First-principles data

PBE0-D3(BJ)//ωB97X-D3(BJ) run on gaseous CoCp2, name: bis(cyclopentadienyl)cobalt (remark: not checked against measurements) finished: VDE (anion) = 0.82 eV
ωB97M-V//ωB97X-D3(BJ) run on gaseous MoCl2(NCMe)2, name: bis(acetonitrile)dichloromolybdenum (remark: not checked against measurements; a ground state's spin is unsure; the ion is at best metastable) finished: VDE (anion) = 0.25 eV
CCSD(T)//ωB97X-D3(BJ) run on gaseous IrI, name: iridium monoiodide (remark: not checked against measurements; a ground state's spin is unsure; probably a little low, as the bonds to iodine come out too short) finished: VDE (anion) = 2.20 eV
CCSD(T)//ωB97X-D3(BJ) run on gaseous SiH2(NMe3), name: dihydrido(trimethylamine)silicon (remark: not checked against measurements; the ion is at best metastable) finished: anion vertical detachment energy (anion consists of loosely bound fragments) = 1.20 eV